First-principles data

A film with its surfaces parallel to the (110) planes of ZnO (about 10 Å thick, with Cu for the outermost Zn) was studied in DFT-PBE, where its avg. NN distance rNN equals 1.934 Å, its z_max − z_min of the atomic positions equals 8.123 Å and its distance from a substituent to the closest unsubstituted atom of the slab equals 1.840 Å.
A sheet of TiVS4 (P2/m) (2 layers) was studied in PBE+D3(BJ), where its avg. NN distance rNN equals 2.365 Å, its z_max − z_min of the atomic positions equals 8.543 Å and its average interlayer spacing equals 5.592 Å.
Within DFT-PBEsol, the (11-20) surface of GaAl4P3As2 (R3m) (7.9 Å film) is found to have an avg. NN distance rNN of 2.365 Å, a slab thickness between the outermost nuclei of 6.614 Å and a minimum interatomic distance of 2.324 Å.
monoclinic Be2Na2O3(001) (P21/c) (7.4 Å film) was studied in DFT-r2SCAN, where its avg. NN distance rNN equals 1.770 Å, its slab thickness between the outermost nuclei equals 6.594 Å and its minimum interatomic distance equals 1.521 Å.
Within DFT-PBEsol, hexagonal Hf2S(10-10) (P63/mmc) (8.7 Å film) is found to have an avg. NN distance rNN of 2.549 Å, a slab thickness between the outermost nuclei of 7.481 Å and a minimum interatomic distance of 2.502 Å.
Within DFT-r2SCAN, the (11-20) surface of Ca2SeTe (R3m) (7.1 Å film) is found to have an avg. NN distance rNN of 2.834 Å, a slab thickness between the outermost nuclei of 5.222 Å and a minimum interatomic distance of 2.739 Å.
Within DFT-r2SCAN, orthorhombic PdTh(001) (Pnma) (5.8 Å film) is found to have an avg. NN distance rNN of 2.826 Å, a slab thickness between the outermost nuclei of 4.498 Å and a minimum interatomic distance of 2.809 Å.
The (11-20) surface of CuInSSe (P3m1) (8.0 Å film) was studied in DFT-PBE, where its avg. NN distance rNN equals 2.392 Å, its slab thickness between the outermost nuclei equals 6.872 Å and its minimum interatomic distance equals 2.327 Å.
Within DFT-PBEsol, chalcopyrite GaAgSe2(110) (8.4 Å film) is found to have an avg. NN distance rNN of 2.422 Å, a slab thickness between the outermost nuclei of 7.366 Å and a minimum interatomic distance of 2.309 Å.
Within DFT-PBEsol, a film with its surfaces parallel to the (111) planes of FeNi3 (about 8 Å thick, with Pd for the outermost Ni) is found to have an avg. NN distance rNN of 2.444 Å, a z_max − z_min of the atomic positions of 6.479 Å and a distance from a substituent to the closest unsubstituted atom of the slab of 2.485 Å.
The (001) surface of BaAgO2 (Cmcm) (8.7 Å film) was studied in DFT-PBE, where its avg. NN distance rNN equals 2.204 Å, its slab thickness between the outermost nuclei equals 6.859 Å and its minimum interatomic distance equals 2.037 Å.
L21 SnFeRu2(110) (6.5 Å film) was studied in DFT-PBEsol, where its avg. NN distance rNN equals 2.581 Å, its slab thickness between the outermost nuclei equals 4.910 Å and its minimum interatomic distance equals 2.538 Å.
Within DFT-PBE, alpha-MoSi2(001) (11.8 Å film) is found to have an avg. NN distance rNN of 2.558 Å, a slab thickness between the outermost nuclei of 10.26 Å and a minimum interatomic distance of 2.511 Å.
Within DFT-PBE, orthorhombic SnCa2(001) (14.4 Å film) is found to have an avg. NN distance rNN of 3.213 Å, a slab thickness between the outermost nuclei of 13.41 Å and a minimum interatomic distance of 3.098 Å.
Within DFT-PBE, the (111) surface of Ir2P (Fm-3m) (9.7 Å film) is found to have an avg. NN distance rNN of 2.395 Å, a slab thickness between the outermost nuclei of 7.862 Å and a minimum interatomic distance of 2.387 Å.
trigonal ordered PbS0.5Se0.5(11-20) (P3m1) (4.2 Å film) was studied in DFT-PBEsol, where its avg. NN distance rNN equals 2.739 Å, its slab thickness between the outermost nuclei equals 1.964 Å and its minimum interatomic distance equals 2.707 Å.
Within DFT-PBE, orthorhombic Ga3AsSb2(100) (Imm2) (8.6 Å film) is found to have an avg. NN distance rNN of 2.552 Å, a slab thickness between the outermost nuclei of 7.118 Å and a minimum interatomic distance of 2.470 Å.
Within rev-vdW-DF2, a sheet of orthorhombic GeS (Pnma) (2 layers) is found to have an avg. NN distance rNN of 2.437 Å, a z_max − z_min of the atomic positions of 7.877 Å and an average interlayer spacing of 5.256 Å.
Within DFT-PBE, the (100) surface of CoNiGeSi (P21) (13.7 Å film) is found to have an avg. NN distance rNN of 2.342 Å, a slab thickness between the outermost nuclei of 12.54 Å and a minimum interatomic distance of 2.287 Å.
Within DFT-PBEsol, the (010) surface of Al5InP6 (Cm) (11.7 Å film) is found to have an avg. NN distance rNN of 2.363 Å, a slab thickness between the outermost nuclei of 10.52 Å and a minimum interatomic distance of 2.330 Å.
hexagonal VBC(11-20) (P-6m2) (4.1 Å film) was studied in DFT (LDA), where its avg. NN distance rNN equals 1.783 Å, its slab thickness between the outermost nuclei equals 2.841 Å and its minimum interatomic distance equals 1.540 Å.
Within DFT-PBEsol, the (10-10) surface of MgAg (R-3m) (4.3 Å film) is found to have an avg. NN distance rNN of 2.783 Å, a slab thickness between the outermost nuclei of 3.056 Å and a minimum interatomic distance of 2.774 Å.
Within DFT-PBE, the (001) surface of HfPdSi (Pnma) (15.2 Å film) is found to have an avg. NN distance rNN of 2.576 Å, a slab thickness between the outermost nuclei of 13.79 Å and a minimum interatomic distance of 2.470 Å.
Within DFT-PBEsol, orthorhombic WNb(100) (Cmmm) (4.8 Å film) is found to have an avg. NN distance rNN of 2.653 Å, a slab thickness between the outermost nuclei of 2.949 Å and a minimum interatomic distance of 2.629 Å.
Within DFT (LDA), a film with its surfaces parallel to the (100) planes of Al4ZnPt (about 9 Å thick, with Tl for the outermost Al) is found to have an avg. NN distance rNN of 2.554 Å, a z_max − z_min of the atomic positions of 9.012 Å and a distance from a substituent to the closest unsubstituted atom of the slab of 2.776 Å.
Within DFT-PBEsol, the (010) surface of TiNbS4 (Cmmm) (8.4 Å film) is found to have an avg. NN distance rNN of 2.347 Å, a slab thickness between the outermost nuclei of 7.958 Å and a minimum interatomic distance of 2.323 Å.
orthorhombic PdPtSi2(100) (Pmn21) (5.3 Å film) was studied in DFT-PBEsol, where its avg. NN distance rNN equals 2.383 Å, its slab thickness between the outermost nuclei equals 3.389 Å and its minimum interatomic distance equals 2.362 Å.
Within DFT-PBEsol, a film with its surfaces parallel to the (10-10) planes of Ag (about 7 Å thick, with Au for the outermost Ag) is found to have an avg. NN distance rNN of 2.820 Å, a z_max − z_min of the atomic positions of 6.185 Å and a distance from a substituent to the closest unsubstituted atom of the slab of 2.798 Å.
Within DFT (LDA), a film with its surfaces parallel to the (100) planes of GaRbF4 (about 7 Å thick (on the ordered crystal's own axes)) (remark: doubtful) is found to have an avg. NN distance rNN of 1.946 Å and a z_max − z_min of the atomic positions of 6.377 Å.
Within PBE+D3(BJ), a freestanding sheet of monoclinic ordered Zr0.5Ti0.5S3 (Pm) (2 layers) is found to have an avg. NN distance rNN of 2.300 Å, a z_max − z_min of the atomic positions of 14.55 Å and an average interlayer spacing of 8.749 Å.
Within DFT-PBE, the (001) surface of NiAl2 (Immm) (8.0 Å film) is found to have an avg. NN distance rNN of 2.570 Å, a slab thickness between the outermost nuclei of 6.749 Å and a minimum interatomic distance of 2.552 Å.
A sheet of In2SeS (R3m) (1 layer) was studied in PBE+D3(BJ), where its avg. NN distance rNN equals 2.599 Å, its z_max − z_min of the atomic positions equals 5.289 Å and its cell parameter a equals 3.949 Å.